compound & symmetry & case & theory & result \\
\hline
orthorhombic HfGeSi$_2$O$_8$ & Pmmm & - & DFT (r2SCAN) & longest distance from O to its first shell of neighbours 1.968 Å \\
monoclinic LaScSi$_2$O$_7$ & C2 & +0.8% isotropic strain within the (010) plane & DFT (r2SCAN) & longest distance from O to its first shell of neighbours 1.678 Å; strain normal to the (010) plane -0.857 % \\
W2MoO9 & Cmmm & -0.75% uniaxial strain along [010] & DFT-PBE & longest distance from O to its first shell of neighbours 1.924 Å; mean transverse strain 0.101 % \\
orthorhombic Ca$_2$Zn$_3$O$_5$ & Immm & pressure: 8 GPa & DFT-PBE & longest distance from O to its first shell of neighbours 2.067 Å; change in volume -6.354 % \\
theta-Al$_2$O$_3$ & - & +2% isotropic strain within the (001) plane & DFT-PBEsol & longest distance from O to its first shell of neighbours 2.030 Å; strain normal to the (001) plane -0.993 % \\
orthorhombic MgSnO$_2$ & Imma & under uniaxial strain of +1.5% in the [010] direction & PBE+D3(BJ) & longest distance from O to its first shell of neighbours 2.230 Å; mean transverse strain -0.439 % \\
SnPbZrTiO6 & Imm2 & -2.4% biaxial strain in the (001) plane & DFT (r2SCAN) & longest distance from O to its first shell of neighbours 2.084 Å; strain normal to the (001) plane 7.074 % \\
Nb2O5 & Pmm2 & - & DFT-PBE & longest distance from O to its first shell of neighbours 2.139 Å \\
monoclinic GeSi$_3$O$_8$ & C2 & +1% isotropic strain within the (001) plane & DFT-PBEsol & longest distance from O to its first shell of neighbours 1.762 Å; strain normal to the (001) plane 0.058 % \\
Sb3O7F & Cmmm & +1% biaxial strain in the (010) plane & DFT-PBE & longest distance from O to its first shell of neighbours 2.126 Å; strain normal to the (010) plane -0.334 % \\
ScTaO4 & Cmc21 & at 10 GPa & DFT-PBEsol & longest distance from O to its first shell of neighbours 2.160 Å; change in volume -8.259 % \\
CoSO4 & Cmcm & at 3 GPa & DFT-PBE & longest distance from O to its first shell of neighbours 1.514 Å; change in volume -4.204 % \\
orthorhombic CaFeOS & Cmc2$_1$ & - & DFT-PBE & longest distance from O to its first shell of neighbours 1.880 Å \\
orthorhombic GeHf$_2$O$_6$ & C222 & pressure: 0.5 GPa & DFT-PBEsol & longest distance from O to its first shell of neighbours 1.929 Å; change in volume -0.625 % \\
brookite TiO2 & Pbca & -1.2% biaxial strain in the (001) plane & DFT-PBEsol & longest distance from O to its first shell of neighbours 2.053 Å; strain normal to the (001) plane 1.207 % \\
orthorhombic SiO$_2$ & Cmce & under uniaxial strain of +0.5% in the [010] direction & DFT-PBEsol & longest distance from O to its first shell of neighbours 1.620 Å; mean transverse strain -0.054 % \\